Calculated properties

At the harmonic transition-state theory on rev-vdW-DF2 level, CH3C(CH2)CH3* → CH3C(CH)CH3* + H* on Ru(10-15) (remark: this method missed its lab check on barriers) shows a log10 of the forward rate constant in s⁻¹ (200 °C) of 8.0, a log10 of the forward rate constant in s⁻¹ (300 °C) of 8.8, a log10 of the forward rate constant in s⁻¹ (400 °C) of 9.4, a log10 of the backward rate constant in s⁻¹ (300 °C, per site at unit coverages) of 7.0 and a log10 of the reaction probability per collision from the gas (300 °C) of 0.0.